First-principles data

formula  symmetry  case  method  relative Te-p weight at the valence band edge of the isolated layer [%]  Ti s contribution to the monolayer valence band maximum [%]  Ti-d weight at the VBM (freestanding layer) [%]  proportion of cobalt s states at the bottom of the conduction band of a free-standing single layer [%]  proportion of cobalt d states at the conduction-band edge of an isolated monolayer [%]  proportion of antimony s states at the bottom of the conduction band of a free-standing single layer [%]
Co3Ti3SbTe3  R3m  orbitals: Co Sb Te Ti  r2SCAN+rVV10  35  0.0  24  0.0  39  0.0